First-principles data

Calculations on orthorhombic silicon diphosphide (Pbam) with r2SCAN+rVV10 yield a shear modulus of 19 GPa and a Young modulus of 45 GPa.
Calculations on the MgPt (101) surface (P4/mmm) (slab: large) with r2SCAN yield a r²SCAN adsorption energy of CO of -1.533 eV.
With derived from HSE06, and from the study of doping limits (r2SCAN, against HSE06's band edges), we obtain for cadmium tin phosphide chalcopyrite a Fermi energy range ΔEF between the two doping limits of 1.40 eV.
Calculations on Mg9Ge5 (P63/m) with r2SCAN yield an average volume per atom of 19.9 Å^3/atom.
Calculations on the Li2In2SiSe6 (11-1) surface (Cc) with r2SCAN+rVV10 (remark: may be polar) yield a surface energy per unit area of 0.46 J/m2.
Calculations on the Nb5Se2S2 (20-1) surface (C2/m) with r2SCAN yield a surface energy per unit area of 0.80 J/m2.
With r2SCAN, we obtain for CuAu2SbO4 (P1) a mass per unit volume of 8.79 g cm⁻³, an energy relative to the most stable decomposition products of 399 meV atom⁻¹ and an E_coh per atom of 3.53 eV per atom.
Calculations on ZnIn2SnP4 (I-42m) with HSE06+D3 yield a calculated smallest valence-to-conduction band separation at the same k-point of 1.69 eV, a calculated E_gap with SO coupling of 1.66 eV, a mass per unit volume of 4.79 g cm⁻³ and an energy relative to the most stable decomposition products of 7 meV atom⁻¹.
Calculations on Ag2Bi4Te7 (R-3m) with r2SCAN+rVV10 yield a mass per unit volume of 7.86 g cm⁻³, an energy relative to the most stable decomposition products of 31 meV atom⁻¹ and an E_coh per atom of 2.79 eV per atom.
With r2SCAN, we obtain for KLiTiO3 (Cmcm) a magnetic moment per atom of 0.00 Bohr magnetons per atom.
Calculations on Sr3PbCl8 (I4/mmm) with r2SCAN yield a bulk modulus K of 39 GPa.
Calculations on a neutral S vacancy in Bi3AsS3 (P21/m) with r2SCAN yield a net magnetic moment of the vacancy supercell relative to the pristine supercell of 0.00 μB.
Calculations on Na6Mo10O33 (P-1) with PBE0 yield an Eg^PBE0 of 5.14 eV.
Calculations on LiLaSb2 (P4/nmm) with r2SCAN yield an average volume per atom of 26.9 Å^3/atom.
Calculations on TaVN (P4/nmm) with r2SCAN yield a magnetic moment per atom of 0.00 Bohr magnetons per atom.
Calculations on NaCa2Ge3O8(OH) (P-1) with r2SCAN yield a heat of formation of -2.24 eV per atom.